DFT results

When CoRhCr2 in Fm-3m is calculated with RPBE, the electronic density of states near the Fermi level (within about 0.4 eV) is 1.077 states/eV per atom, the spin polarisation near the Fermi level is 76.76 % and the largest on-site spin moment is 2.203 μ_B.
We ran AM05 on NiMnSeTe in P3m1 and found that its electronic density of states near the Fermi level (within about 0.4 eV) is 0.641 states/eV per atom, its spin polarisation near the Fermi level is 0.89 % and its largest on-site spin moment is 3.366 μ_B.